Computed values

r²SCAN gives Co6CAs2 (P-31m) (10 GPa) a calculated band gap of 0.00 eV.
PBEsol+DMFT predicts that MoCo4Pt (F-43m) has a calculated band gap of 0.00 eV.
GGA-PBEsol gives Co6TiSi5 (Cmmm) (1.5 GPa) a calculated band gap of 0.00 eV.
PBEsol+DMFT gives Sn2InCo4Sb (I4/mmm) (lattice fixed to that of Ag4InSn2Sb) a calculated band gap of 0.00 eV.
HSE06@PBE predicts that a 2D sheet of InTe (lattice fixed to that of InSe) has a calculated band gap of 1.81 eV.
revM06 predicts that ZnCu2GeS4 (Ama2) has a calculated band gap of 3.30 eV. Experimentally, ZnCu2GeS4 (phase not stated) has a band gap of 2.04 eV.
r²SCAN+SOC gives PtErSb (P4_2/mmc) a calculated band gap of 0.00 eV.
HSE predicts that LuCuSb2 (P4/nmm) has a calculated band gap of 0.00 eV.